DFT results

Cs2Ba2(CO3)3 [I213] was studied in r2SCAN with spin–orbit coupling, where its valence spin splitting equals 0.00 meV and its conduction spin splitting equals 4 meV.
Within r2SCAN with spin–orbit coupling, Al(C$_4$O$_4$)(OH)·3H$_2$O [P$\bar{1}$] is found to have a valence spin splitting of 0.00 meV, a valence spin splitting coefficient α of 0.00 eV Å, a conduction spin splitting of 0.00 meV and a conduction spin splitting coefficient α of 0.00 eV Å.
Ga$_4$TeSe$_3$ [P6$_3$mc] was studied in r2SCAN with spin–orbit coupling, where its valence spin splitting equals 0.00 meV, its conduction spin splitting equals 0.00 meV and its conduction spin splitting coefficient α equals 0.07 eV Å.
sodium cadmium indium bromide (Na$_3$CdIn$_3$Br$_8$) [R$\bar{3}$m] was studied in r2SCAN with spin–orbit coupling, where its valence spin splitting equals 0.00 meV, its valence spin splitting coefficient α equals 0.00 eV Å, its conduction spin splitting equals 0.00 meV and its conduction spin splitting coefficient α equals 0.00 eV Å.